First-principles data

[PBEsol + defect scattering theory] CuAl2 (space group I4/mcm), off-center H on Cu's site (remark: not checked against measurements): average residual resistivity per at.% over crystal directions, dilute limit = 3.65 μΩ cm per at.%